First-principles data

adsorbed Re monomer on ML 1T-HfS₂ by r²SCAN+rVV10 → shortest distance to an S atom at the transition state of the lowest-barrier hop 2.31 Å, height h at the TS of the most favorable hop, above the top atom of the clean surface 0.11 Å, Bader partial charge at the lowest-barrier hop's transition state 0.26 e, adatom spin moment magnitude (Hirshfeld) at the lowest-barrier hopping saddle point 0.69 μ_B
gas-phase addition Mo((CH3)3CN)2Cl2 + Si2H6 → Mo(SiH3NC(CH3)3)((CH3)3CN)(SiH3)Cl2 by transition-state theory with Eckart tunneling on PBE0-D3(BJ)//ωB97X-D3(BJ) (remark: not checked against measurements; may be far slower at low pressure) → log10 rate constant (cm3 molecule-1 s-1, 100 °C, high-P limit) -29.4, log10 rate constant (cm3 molecule-1 s-1, 200 °C, high-P limit) -26.5, log10 rate constant (cm3 molecule-1 s-1, 300 °C, high-P limit) -24.6, log10 rate constant (cm3 molecule-1 s-1, 400 °C, high-P limit) -23.2
HF₂⁻ cleavage of Si-C in SiF₃-C₂H₅(aq), a cluster model of a low-κ film as made or after plasma, microsolvated by 3 extra waters, 1 mol/L etchant, associative route by LC-ωPBE-D3(BJ)/SMD//B3LYP-D4 (remark: this method missed its lab check; the change with temperature is unreliable) → log₁₀(k_TST/s⁻¹) per bond (80 °C, [etchant] = 1 M) -6.7
CH2 adsorbed on Ni-terminated δ-Ni2Si(100) (axes b < a < c) precovered with 7.6 CH3 per nm², 1.05 nm² cell by r²SCAN+rVV10//rev-vdW-DF2 (remark: the same calculation in rev-vdW-DF2 missed its lab check on clean surfaces; the search may have missed a lower arrangement of the layer) → ΔE_form (ref. CH₄(g) and H₂(g)) 1.91 eV, weakening of adsorption relative to the clean surface (positive if weaker) 0.90 eV
initially bare Si(111), with adatoms and rest atoms (2×2), after adsorbing 11.7 Cl per nm², reaction HCl(g) → Cl(surface) + 1/2 H2(g), 1.53 nm² cell by r²SCAN+rVV10 (remark: this method missed its lab check on metals; a rebuilt layer, which a real surface needn't reach) → mean ΔE_rxn from zero up to this coverage -1.42 eV
solid GaF₃ (R-3c), etch reaction GaF3(s) + 3 H(Me2amd)(g) → Ga(Me2amd)3(g) + 3 HF(g) (Me2amd = N,N'-dimethylacetamidinate) by r²SCAN+rVV10 → energy change of the overall reaction per etched atom 3.00 eV
5 MoO₂Cl₂(g) + 11 Si₂Cl₆(g) + 10 H₂(g) → Mo₅Si₃(s) + 19 SiCl₄(g) + 10 H₂O(g) by r²SCAN+rVV10//rev-vdW-DF2 (remark: this method missed its lab check, putting depositions too far uphill) → ZPE-uncorrected reaction energy (electronic energies only) -11.28 eV, Δ_rG at 200 °C, p_i = 1 bar for every gas -11.14 eV, Δ_rG at 300 °C, p_i = 1 bar for every gas -11.40 eV, Δ_rG at 400 °C, p_i = 1 bar for every gas -11.61 eV
amorphous oxide of Ga and Zn in the atomic ratio 2:1, Zn atom (bonded to 4 O at 1.86 to 2.17 Å), no defects, quench #5 by r²SCAN with semicore states (remark: such values missed their lab check; a learned potential made the glass) → ⁶⁷Zn quadrupolar coupling constant C_Q 35.5 MHz